Q: What does r2SCAN meta-GGA give for the (100) surface of Sm2Dy3Ge4 (P21/c)?
A: The work function is 4.51 eV.

Task: estimate the r2SCAN meta-GGA result for rhombohedral Ti5Al2C3 (01-12) (R-3m).
Answer: work function 3.98 eV

Task: estimate the r2SCAN+rVV10 result for the (103) surface of La3P2S (Immm).
Answer: work function 2.70 eV

Task: estimate the r2SCAN+rVV10 result for orthorhombic Hf2CuGe4 (171) (Cmcm).
Answer: work function 4.55 eV

Q: What does r2SCAN meta-GGA give for orthorhombic Mn5Ga (041) (Cmmm)?
A: The work function is 3.82 eV.

Q: What does r2SCAN meta-GGA give for the (10-12) surface of Ti3PtC2 (P63/mmc)?
A: The work function is 3.59 eV.

Task: estimate the r2SCAN meta-GGA result for orthorhombic LiNb2O5 (023) (Cmcm).
Answer: work function 3.24 eV

Task: estimate the r2SCAN meta-GGA result for tetragonal Zr3Ir (100) (I-42m).
Answer: work function 3.55 eV

Task: estimate the r2SCAN meta-GGA result for hexagonal PrNiZn (10-12) (P-62m) (NM calculation).
Answer: work function 3.07 eV

Q: What does r2SCAN+rVV10 give for orthorhombic NaIn2Ga (010) (Pnma)?
A: The work function is 3.81 eV.

Task: estimate the r2SCAN meta-GGA result for tetragonal Ba5Mg4Ag4 (110) (I4/m).
Answer: work function 2.26 eV

Task: estimate the r2SCAN meta-GGA result for the (103) surface of SrRh2Ge2 (I4/mmm).
Answer: work function 3.77 eV

Task: estimate the r2SCAN meta-GGA result for rhombohedral Sc8TiN6 (0001) (R-3).
Answer: work function 4.53 eV

Task: estimate the r2SCAN meta-GGA result for the (001) surface of YZrSn (I4/mmm).
Answer: work function 2.73 eV

Task: estimate the r2SCAN meta-GGA result for the (101) surface of ZrWMo (Imma).
Answer: work function 3.03 eV

Q: What does r2SCAN+rVV10 give for the (21-30) surface of Zr5CuBi3 (P63/mcm)?
A: The work function is 3.99 eV.

Q: What does r2SCAN meta-GGA give for the (112) surface of HfVGe (I4/mmm)?
A: The work function is 4.33 eV.

Q: What does r2SCAN meta-GGA give for orthorhombic Er3Pt (010) (Pnma)?
A: The work function is 2.95 eV.

Task: estimate the r2SCAN meta-GGA result for the (100) surface of Mn2Co3Ga (Cmmm).
Answer: work function 4.46 eV

Task: estimate the r2SCAN+rVV10 result for beta-molybdenum monoboride (010).
Answer: work function 4.68 eV

Q: What does r2SCAN+rVV10 give for tetragonal Li2HgTl (102) (P4/mmm)?
A: The work function is 3.62 eV.

Q: What does r2SCAN meta-GGA give for hexagonal Mg5Pd2 (10-11) (P63/mmc)?
A: The work function is 3.60 eV.

Q: What does r2SCAN meta-GGA give for the (01-18) surface of Sc4BS3 (R-3m)?
A: The work function is 3.24 eV.

Task: estimate the DFT (PBEsol) result for orthorhombic Ba3Au4Sn4 (107) (Immm).
Answer: work function 3.58 eV

Q: What does r2SCAN+rVV10 give for orthorhombic ThNbC2 (102) (Pnma)?
A: The work function is 2.97 eV.

Task: estimate the r2SCAN meta-GGA result for rock salt PaAs (100).
Answer: work function 3.18 eV

Q: What does r2SCAN meta-GGA give for monoclinic ordered Ta0.5Nb0.5C (101) (C2/m)?
A: The work function is 3.58 eV.

Q: What does r2SCAN meta-GGA give for the (210) surface of Nb3Pd (Pm-3n)?
A: The work function is 4.04 eV.

Task: estimate the r2SCAN meta-GGA result for tetragonal V2B (103) (I4/mcm).
Answer: work function 4.15 eV

Task: estimate the r2SCAN meta-GGA result for the (100) surface of ScTi (Pbcm).
Answer: work function 2.90 eV

Task: estimate the r2SCAN+rVV10 result for hexagonal SrPtAs (10-12) (P63/mmc).
Answer: work function 3.80 eV

Task: estimate the r2SCAN meta-GGA result for orthorhombic La3IrSn (101) (Pnma).
Answer: work function 2.48 eV